chalcopyrite magnesium germanium arsenide by HSE => calculated bandgap 1.57 eV